Computed values

[r²SCAN] AgCu2AuSn2 (space group Cmcm), (010) surface, 18.9 Å film: average nearest-neighbor distance = 2.697 Å, film thickness measured between the outermost atomic centers = 16.63 Å, minimum nearest-neighbour distance = 2.603 Å